SrLaY₂S₄ (space group #10) by r2SCAN -> D(EF) 0.41 per eV per atom
Sc₄AsP₂Se (space group #10) by r2SCAN -> ħω_p 3.88 eV, rms band velocity at the Fermi level 6.91 ×10⁵ m/s, interconnect figure of merit ρλ 22.7 ×10⁻¹⁶ Ω m², ωp,min 3.76 eV, highest plasma frequency ωp in any direction 3.98 eV, best-axis ρλ 21.8 ×10⁻¹⁶ Ω m²
K₄CuP₂S₈ (space group #2) by r²SCAN+rVV10 -> mean atomic volume 25.1 Å3/atom
Bi2CoTiO6 (space group P21/c) by r²SCAN+U -> Co quadrupolar coupling magnitude 106 MHz, highest nuclear quadrupole resonance frequency of cobalt 22.5 MHz, electric field gradient Vzz at Ti 0.61 ×10²¹ V/m², EFG asymmetry parameter η at the Ti site 0.68, Ti quadrupolar coupling magnitude 3.64 MHz, highest nuclear quadrupole resonance frequency of titanium 0.742 MHz
Mn₃Pd₁₂Te (space group #123) by r2SCAN -> D(EF) 0.69 per eV per atom
Ti₂Mo₄Ge₃C₃ (space group #15) by r2SCAN -> mean atomic volume 13.2 Å3/atom
Fr₂NaNpCl₆ (space group #225) by r²SCAN+rVV10 -> enthalpy of formation -2.38 eV/atom
OsO₂Br₂ (space group #139) by r²SCAN+rVV10 -> net spin moment 0.00 Bohr magnetons per atom
NiC₄O₄·4H₂O (space group #15) by r²SCAN+U+rVV10 -> theoretical Eg^dir 2.76 eV
Nb₂RuB₂ (space group #71) by r2SCAN -> CIELAB lightness L* 78, CIELAB a* 1, b* (CIELAB color) 0.00, chroma C* 1
LaScNi₂As₂ (space group #164) by r2SCAN -> bare conduction-electron plasma energy Ep 2.57 eV, lowest bulk plasmon energy 15.09 eV, total solar absorptance of an opaque surface 53 %, visible light transmission (VLT) through a 10 nm film 26 %, hyperbolic spectral bandwidth Δ(ħω) 0.00 eV, average interband ε₂ between 800 and 2500 nm 20
TiMnIr₂ (space group #123) by r2SCAN -> mean atomic volume 14.3 Å3/atom
La₂Pd₄AgP₃ (space group #115) by r2SCAN -> ε1 at 633 nm 2.8, absorptive part ε2 of the complex permittivity for 633 nm light 12
LaW₂B₆ (space group #71) by r2SCAN -> electric field gradient Vzz at La 11.4 ×10²¹ V/m², EFG asymmetry parameter η at the La site 0.20, La quadrupolar coupling magnitude 56.7 MHz, highest nuclear quadrupole resonance frequency of lanthanum 12.1 MHz, electric field gradient Vzz at W 20.5 ×10²¹ V/m², EFG asymmetry parameter η at the W site 0.50
Tl₂SnS₃ (space group #12) by r²SCAN+rVV10 shifted to the HSE06 gap -> RI (long-wavelength limit) 2.76, ε∞ 7.64, n at 589 nm 3.18, optical birefringence (λ → ∞) 0.106, birefringence at 589 nm 0.204, E_onset (direct absorption, α = 1/μm) 1.67 eV
Sr₂NiIn₂Sn₄ (space group #139) by r2SCAN -> bare conduction-electron plasma energy Ep 4.77 eV, unscreened plasma energy (minimum over polarisation directions) 3.89 eV, lowest bulk plasmon energy 12.04 eV, Q_LSP (−ε′/ε″) at 633 nm 0.69, total solar absorptance of an opaque surface 30 %, visible light transmission (VLT) through a 10 nm film 21 %